Calculated properties

With r2SCAN+D3(BJ)-ATM, we obtain for MoGaO₄F (space group P4/nmm) (at 4 gigapascals) a computed smallest valence-to-conduction band gap at the same k-point of 3.560 eV.